r2SCAN+rVV10 gives Hg₂S₃Zn [Cc, monoclinic] a theoretical density of 6.70 g cm⁻³, an energy above the convex hull of competing phases of 35 meV/atom and a cohesive energy per atom of 2.52 eV per atom. linear response in PBEsol predicts that B₂NbTi [Amm2, orthorhombic] has an EPC constant λ of 0.29. HSE predicts that Mg14CdZnO16 [P4/mmm] has a net spin moment of 0.0 μB/atom. r2SCAN+rVV10 gives the (110) surface of gamma-GeSe₄Sr₂ an IP of 6.0 eV. HSE gives Nd₃O₆Pb [R-3, rhombohedral] (remark: 4f moments left out) a net spin moment of 0.0 μB/atom. strained cells' stresses (r2SCAN+rVV10) gives Ga₂SbSe₄ [P4/nnc, tetragonal] an AMSET input longitudinal modulus of 56 GPa. r²SCAN gives CuGe₄Mn₃Nd₂ [P-4m2, tetragonal] a V/N of 19 Å³ per atom. AMSET without the carriers' screening of phonons (r2SCAN's bands fitted to HSE06's, with spin-orbit coupling) gives BiScO3 [C2/c] a relative contribution of polar optical phonons to electron scattering in the pure crystal at 300 K of 99 %, a best-to-worst-axis S²σ ratio at 300 K from AMSET, at the electron concentration that maximizes the best-axis S²σ of 1.9, a maximum n-type power factor along the best axis at 300 K (AMSET) of 1.7 μW/(cm K²), an electrical conductivity σ calculated with AMSET for 10¹⁹ cm⁻³ electron doping at 300 K of 36 S/cm and an electron drift mobility μ computed using AMSET at a carrier density of 10¹⁹ cm⁻³ and 300 K of 23 cm² V⁻¹ s⁻¹.